DFT results

| Compound | Symmetry | Case | Method | CBM depth below vacuum [eV] |
|---|---|---|---|---|
| Al$_4$GeO$_8$ (001) surface | C2/m | 22.7 Å film | PBE | 4.58 |